Calculated properties

[PET-OMAD-S+D3(BJ) (machine-learned potential)] CdHg2MgSe4 [P3m1]: energy of formation = -0.47 eV per atom
[r2SCAN+rVV10] Al4Ga2N5P [P3m1], +1.5% biaxial strain in the (11-20) plane: calculated band gap = 0.00 eV